Computed values

[PBEsol ΔSCF on r²SCAN geometries] 2H-WSe2, N-Ta pair (N_Se–Ta_W), 2H polytype, at the measured lattice, charge 0, atom: Ta with 1 N at 2.02 Å and 5 Se at 2.58 to 2.62 Å, part of the defect (remark: such values missed their lab check, which had only other elements; the frozen core may make Ta's shifts 10 to 20% too large): core-level Ta 4f binding-energy shift (relative to Ta on W's site at charge -1) = 0.47 eV
[PBEsol ΔSCF on r²SCAN geometries] 2H-MoS2, Ta-H pair (Ta_Mo–H_i), 2H polytype, at the measured lattice, charge 0, atom: Ta with 1 H at 1.92 Å and 6 S at 2.42 to 2.47 Å, part of the defect (remark: such values missed their lab check, which had only other elements; the frozen core may make Ta's shifts 10 to 20% too large): core-level Ta 4f binding-energy shift (relative to Ta on Mo's site at charge -1) = 0.67 eV
[r²SCAN ΔSCF] TaN(001)/a-HfO2/TaN(001) stack with 4.8 extra O atoms per nm², Ta atom (bonded to 5 N at 1.90 to 2.42 Å; 1.9 Å from the defect's centre; in the electrode's outer plane) at an O vacancy (2.0 Å into the amorphous HfO2 from the electrode's outer plane) in a stack (remark: atoms' shifts narrowly missed their lab check; one small model of the interface; the stack has a lower, rebuilt form; includes a wider rearrangement of the stack; atoms move off their sites): core-level Ta 4f binding-energy shift (relative to the same atom without the defect) = 0.16 eV
[LAK ΔSCF on r²SCAN geometries] TaN(001)/a-Al2O3/TaN(001) stack with 4.8 extra O atoms per nm², Ta atom (bonded to 1 O at 2.08 Å, 5 N at 2.13 to 2.36 Å and 1 F at 2.18 Å; bonded to the added F; in the electrode's outer plane) at interstitial F (2.0 Å into the amorphous Al2O3 from the electrode's outer plane) in a stack (remark: atoms' shifts narrowly missed their lab check; one small model of the interface; the stack has a lower, rebuilt form): core-level Ta 4f binding-energy shift (relative to the same atom without the defect) = 0.09 eV